DFT results

- monoclinic ordered RuSi₀.₅Ge₀.₅ (P2₁): PBEsol atomic volume 13.5 A^3/atom
- tetragonal VGeO₄ (I-4): r2SCAN+D3(BJ)-ATM net magnetization 0.17 μB/atom